compound	case	method	remark	result
amorphous As5Se67Te28	-	r²SCAN+rVV10	a learned potential made the glass; its conductivities tend to be high	Cahill-Pohl minimum thermal conductivity at 300 K 0.23 W/(m K); Cahill-Pohl minimum thermal conductivity at high temperature 0.23 W/(m K); longitudinal speed of sound 2.06 km/s; transverse speed of sound 1.08 km/s
amorphous Zr0.1818Al0.1818O0.6364	Pb_{Al}, site average	hybrid DFT (HSE06)	this method failed its lab check; a learned potential made the glass	effective correlation energy U (charge 0) -0.78 eV
amorphous Si0.95Mg0.05O1.52N0.29	-	r²SCAN+rVV10	a learned potential made the glass; the cells have voids	harmonic heat capacity (100 K) 0.240 J/(g K); harmonic heat capacity (150 K) 0.393 J/(g K); harmonic heat capacity (200 K) 0.524 J/(g K); harmonic heat capacity (250 K) 0.635 J/(g K); harmonic heat capacity (300 K) 0.730 J/(g K); harmonic heat capacity (400 K) 0.874 J/(g K)
amorphous B0.65H0.35 (ρ = 1.476 g/cm³)	-	r²SCAN with HSE06's shift	a learned potential made the glass; this method failed a lab check: refractive index	refractive index at 633 nm 2.463
amorphous Mg36Al33Si31 oxide	-	r²SCAN+rVV10	a learned potential made the glass	electronic dielectric constant 2.65; static dielectric constant 7.73
amorphous Zn0.55Sn0.45O1.45	-	r²SCAN+rVV10	a learned potential made the glass	mean Born charge (O) -2.07 e; mean Born charge (Sn) 3.99 e; mean Born charge (Zn) 2.20 e
amorphous Si60H21N19 at 2.312 g/cm³	-	DFT (r2SCAN)	a learned potential made the glass	static dielectric constant 11.218
Fe0.5Ni0.25P0.25 glass	-	DFT (r2SCAN)	a learned potential made the glass	harmonic heat capacity (100 K) 0.253 J/(g K); harmonic heat capacity (150 K) 0.346 J/(g K); harmonic heat capacity (200 K) 0.398 J/(g K); harmonic heat capacity (250 K) 0.428 J/(g K); harmonic heat capacity (300 K) 0.446 J/(g K); harmonic heat capacity (400 K) 0.467 J/(g K)
amorphous Si58C19H16O7 (ρ = 2.457 g/cm³)	-	r²SCAN+rVV10	a learned potential made the glass	harmonic heat capacity (500 K) 1.00 J/(g K); harmonic heat capacity (600 K) 1.06 J/(g K)
amorphous Al52Si28Hf20 oxide	-	r²SCAN+rVV10	a learned potential made the glass	density 4.219 g/cm³; Young's modulus 109.940 GPa; mean coordination of the cations 4.671; mean bond length 1.837 Å; formation energy -3.220 eV/atom
amorphous Ta2O5-HfO2-GeO2 (21.8 mol% HfO2 and 10.1 mol% GeO2, balance Ta2O5)	-	DFT (r2SCAN)	a learned potential made the glass	static dielectric constant 16.994
amorphous Ge78Pb22 oxide	-	r²SCAN+rVV10	a learned potential made the glass; this method failed its lab check; its conductivities tend to be low	Allen-Feldman thermal conductivity (100 K) 0.274 W/(m K); Allen-Feldman thermal conductivity (150 K) 0.346 W/(m K); Allen-Feldman thermal conductivity (200 K) 0.392 W/(m K); Allen-Feldman thermal conductivity (250 K) 0.424 W/(m K); Allen-Feldman thermal conductivity (400 K) 0.477 W/(m K); Allen-Feldman thermal conductivity (500 K) 0.495 W/(m K)